DFT results

r²SCAN+rVV10 run on SiO2 (amorphous, Si-CH3 coverage 4.1 nm⁻²), etch step (*O)3Si(CH3) + HF(g) + H2O(g) → (*O)3SiF + CH4(g) + H2O(g) (HF replacing CH3, with H2O as the proton's relay), Si site, reactant r(Si-O) = 1.61, 1.64, 1.66 Å and r(Si-C) = 1.84 Å, rupture of the 1.84 Å bond, A_cell = 1.45 nm² (remark: one patch of a glass that a learned potential made; one site of one small amorphous model) finished: Si-F distance at the transition state (a bond that the reaction forms) = 1.73 Å, O-H distance at the transition state (a bond that the reaction forms) = 1.02 Å, C-H distance at the transition state (a bond that the reaction forms) = 1.49 Å, F-H distance at the transition state (a bond that the reaction breaks) = 1.50 Å, O-H distance at the transition state (a bond that the reaction breaks) = 1.12 Å, Si-C distance at the transition state (a bond that the reaction breaks) = 2.11 Å